Calculated properties

Calculations on Cr3Mo3Ge2 (R32) with SevenNet-l3i5 (machine-learned potential) yield an atomic volume of 13.7 Å³/atom.
Calculations on CdGa2SnO6 (C2/c) with HSE06 hybrid DFT yield an atomic volume of 13.8 Å³/atom.